| Formula | System | Method | Remark | Result |
|---|---|---|---|---|
| cubic GaP (110) covered by zinc-blende BeTe (110) | - | r2SCAN+rVV10 | - | work of separation 1.63 J/m²; shortest distance across 2.13 Å; interface dipole -0.17 eV |
| crystalline OsRh on amorphous HfSiO4 with 7 O/nm² between them | - | r2SCAN with HSE06 band edges | a learned potential made the glass; doubtful | hole barrier 2.609 eV |
| cubic TiIr3 (111) covered by cubic Ir (111) | - | r2SCAN+rVV10 | - | work of separation 6.14 J/m²; shortest distance across 2.66 Å; contact potential 0.52 eV |
| hexagonal C (0001)/tetragonal AgGaS2 (110) | - | r2SCAN+rVV10 with HSE06 band edges | this method failed a lab check: a barrier's change between two metals on one substrate | electron barrier 0.15 eV; hole barrier 2.12 eV |
| orthorhombic Ta3N5 (110) covered by body-centered tetragonal In (101) | - | r2SCAN+rVV10 | this method failed a lab check: work of separation | work of separation 0.88 J/m² |
| F-43m AlAs(110) on I-42d ZnSnAs2(110), fit 4 | - | HSE06 hybrid DFT | this method missed its lab check | valence offset (film less substrate) -0.69 eV; conduction offset (film less substrate) 0.63 eV |
| Tb0.6Hf0.4O1.7/GaN insulator-semiconductor interface | - | dielectric-dependent PBE0 | a learned potential made the glass; 4f levels left out | computed insulator gap 5.902 eV |
| Pd3Pb on top of ZnO (000-1) | - | r2SCAN meta-GGA | - | interface energy 1.09 J/m² |
| GaAs/Ga0.6875Al0.3125As heterostructure (substrate: GaAs(001)) | - | HSE06 with spin–orbit coupling | - | electron barrier from the first layer into the second 0.233 eV; hole barrier from the first layer into the second 0.180 eV; computed first layer's gap 1.304 eV; computed second layer's gap 1.718 eV |
| monoclinic Ni3Sn4 (100)/tetragonal CuGaS2 (101) | - | r2SCAN+rVV10 with HSE06 band edges | this method failed a lab check: a barrier's change between two metals on one substrate | electron barrier 1.02 eV; hole barrier 1.17 eV |
| orthorhombic Mo2C (010)/triclinic HfZrO4 (101) [baddeleyite (-101)] | - | r2SCAN+rVV10 with HSE06 band edges | this method failed a lab check: a barrier's change between two metals on one substrate | electron barrier 1.25 eV; hole barrier 4.12 eV |
| P63/mmc Mo2GaC(10-12) on Fm-3m LaTe(100) | - | r2SCAN+rVV10 | - | work of separation 2.01 J/m²; shortest distance across 2.63 Å; contact potential 1.24 eV |
| V on top of GaP (001) | - | r2SCAN meta-GGA | - | interface energy -0.27 J/m² |
| amorphous SiO2/largely crystalline HfO2 with an oxide layer of 75% Dy and 25% Ti | - | r2SCAN meta-GGA | a learned potential made the glass | threshold shift -0.188 V; added thickness 2.526 Å; energy per cation from its crystalline oxide -0.018 eV |
| NbS on top of AlGaSb2 (110) | - | r2SCAN meta-GGA | - | interface energy 0.08 J/m² |
| RuY on amorphous Al2O3 | - | r2SCAN meta-GGA | a learned potential made the glass | work function of the parted electrode 2.821 eV; unrelaxed work of separation 2.671 J/m² |
| cubic ZnS (100)/tetragonal SrO2 (001) junction | - | r2SCAN+rVV10 with HSE06 band edges | - | valence offset (film less substrate) 0.96 eV; conduction offset (film less substrate) -0.34 eV |
| hexagonal LaGa2 (10-11) covered by hexagonal Ti2AlC (0001) | - | r2SCAN+rVV10 | - | work of separation 2.89 J/m²; shortest distance across 2.59 Å; contact potential 1.09 eV |
| Pd3B on top of O-terminated diamond (110) | - | r2SCAN meta-GGA | - | interface energy 1.24 J/m² |
| 1L-α-In2Se3 (octahedral In down) contacted by Os (0001) | - | r2SCAN+rVV10 with HSE06 band edges | the sheet didn't stay whole; this method failed a lab check: a barrier's change between two contacts, against spectra | electron barrier -0.17 eV; hole barrier 1.708 eV |
| cubic TiW (100) [bcc (100)]/cubic MgSe2 (100) | - | r2SCAN+rVV10 with HSE06 band edges | this method failed a lab check: a barrier's change between two metals on one substrate | electron barrier 2.06 eV; hole barrier 0.61 eV |
| S in place of Ge at the interface of NiGe(101) on Ge(111) | 1.79×10¹⁴ per cm² | r2SCAN meta-GGA | an idealized interface; this method failed its lab check | energy relative to the main interface site (in place of Ge, in the first atomic layer of NiGe) 0.00 eV; energy relative to the main interface site (in place of Ge, in the interior of NiGe) 1.42 eV |
| Pbcn W2C(010) on P21/m ZrS3(001) | - | r2SCAN+rVV10 | this method failed a lab check: work of separation | work of separation 2.56 J/m² |
| TaPd3 on top of 3C-SiC (110) | - | r2SCAN with HSE06 band edges | this method failed its lab check | electron barrier 0.84 eV; hole barrier 1.38 eV |